Computed values

1. IrRh2Ga3 (P4/mmm, #123): DFT-LDA N(E) within ~0.2 eV of EF 0.370 states/eV per atom
2. Mo2SeTe3 (Pm, #6), +3% [100] uniaxial strain: HSE06+D3(BJ) N(E) within ~0.2 eV of EF 0.240 states/eV per atom, E_strain 9.007 meV per atom, uniaxial normal stress (compression negative) 4.278 GPa
3. GaAlNP (P3m1, #156): HISS wavenumber of the lowest-lying optical phonon at the Brillouin zone centre (negative if imaginary) 78.31 cm-1
4. TaNb3AsBi3 (Pmm2, #25): OFR2 N(E) within ~0.2 eV of EF 0.273 states/eV per atom
5. WIr (P4/mmm, #123): PET-OMAD-S (machine-learned potential) Hill-averaged shear modulus GH 181.4 GPa, E_VRH 460.7 GPa, C11 653.2 GPa, C12 116.2 GPa, C13 222.8 GPa, C33 575.8 GPa
6. Zr2Pt2GaSb (I-42d, #122), under 1 GPa: r²SCAN volume per atom 20.6 Å³ per atom
7. MgZrCd (P4/nmm, #129): GGA-PBEsol resistivity ρ at 300 K 24.5 μΩ-cm
8. HfTaSi (Ima2, #46): PET-OMat-S (machine-learned potential) volume per atom 17.3 Å³ per atom
9. CdSn3O4 (Amm2), +1% biaxial strain in the (001) plane: r2SCAN+D3(BJ) maximum first-shell Cd–neighbour separation r_max 2.268 Å, strain along the (001) plane normal -0.454 %
10. Al2SnSe (I-42d, #122), +1% (110) biaxial strain: r²SCAN (remark: without LO-TO splitting) highest optical phonon frequency at Γ 344 cm-1
11. BeMgCd2Te4 (P-42m, #111), -1.6% (001) biaxial strain: r²SCAN lattice constant a 6.222 Å, length of lattice vector c 6.397 Å, crystallographic density Dx 5.154 g cm⁻³, average nearest-neighbour interatomic distance 2.607 Å, shortest center-to-vertex distance in the Te coordination polyhedron 2.487 Å, maximum first-shell Te–neighbour separation r_max 2.822 Å
12. Ta2HfC3 (Immm, #71): MACE-MPA-0 (machine-learned potential) formation energy -0.82 eV atom⁻¹
13. Li2PbGeTe2SSe (Cm, #8): GGA-PBEsol (remark: doubtful) static dielectric constant ε0 30.4
14. Ta4N2PAs (P-6m2, #187): GGA-PBEsol compression modulus 240 GPa
15. TaFeIr2 (I-4m2, #119): HSE12s (remark: not the ground state) N(E) within ~0.2 eV of EF 0.354 states/eV per atom, spin polarization near the Fermi level -32.71 %, highest spin moment of any atom 3.703 Bohr magnetons
16. Sr2CaRuSe6 (I4/m, #87): HSE (remark: doubtful) computed band gap 0.92 eV
17. Hf2V3Co (R-3m), -1% uniaxial strain along [11-20]: r²SCAN N(E) within ~0.2 eV of EF 0.643 states/eV per atom, E_strain 0.815 meV per atom, uniaxial normal stress (compression negative) -1.580 GPa
18. MgZrCu4 (F-43m, #216): EAM (force field) Hill-averaged shear modulus GH 43.43 GPa, E_VRH 115.1 GPa, C11 148.0 GPa, C12 90.13 GPa, C44 57.04 GPa, Poisson's ratio (Voigt–Reuss–Hill average) 0.325
19. In4As3Sb (R3m, #160): r²SCAN volume per atom 30.1 Å³ per atom
20. VAg (P4/nmm, #129): HSE wavenumber of the lowest-lying optical phonon at the Brillouin zone centre (negative if imaginary) -40.89 cm-1
21. Pb2AlTaO6 (P4/mmm, #123): HLE17 orientationally averaged effective hole mass (harmonic average) 0.630 m0
22. Cu2ZrP2 (P-3m1, #164): HSE (remark: without LO-TO splitting) highest optical phonon frequency at Γ 345 cm-1
23. B6Sb5P (P31m, #157): r²SCAN (remark: doubtful) average high-frequency dielectric constant 10.55, n∞ (orientational average) 3.248
24. Ca2ZnAl6 (C2/m, #12): HISS N(E) within ~0.2 eV of EF 0.296 states/eV per atom
25. Ba2InO3F (P4/nmm): PET-OMAD-S (machine-learned potential) volume per atom 17.2 Å³ per atom
26. TiGaSi (Cmcm, #63), +0.8% [010] uniaxial strain: HSE (remark: without LO-TO splitting) highest optical phonon frequency at Γ 401 cm-1
27. Sn2GePb5 (Pm, #6), +1.5% (001) biaxial strain: r²SCAN N(E) within ~0.2 eV of EF 0.199 states/eV per atom, E_strain 3.411 meV per atom, mean in-plane stress σ∥ (positive = tensile) 0.974 GPa
28. Nb7Mo (I4/mmm, #139): DFT-LDA N(E) within ~0.2 eV of EF 1.272 states/eV per atom
29. MoNi6Zn (P4/mmm, #123): r²SCAN wavenumber of the lowest-lying optical phonon at the Brillouin zone centre (negative if imaginary) 146.6 cm-1
30. cotunnite-type CaF2: r2SCAN+D3(BJ) computed band gap 8.54 eV; vs experiment: CaF2 (Fm-3m): band gap = 11.6 eV
31. Ti3RhMnCo (I4/mmm, #139): MACE-MPA-0 (machine-learned potential) transverse wave speed cT in a polycrystalline solid 2.981 km s⁻¹, θD^el 415.9 K
32. Ba2SH2 (I4/mmm, #139): PET-MAD-S 1.6 (machine-learned potential) Hill-averaged shear modulus GH 20.82 GPa, E_VRH 53.28 GPa, C11 87.35 GPa, C12 10.79 GPa, C13 21.09 GPa, C33 82.27 GPa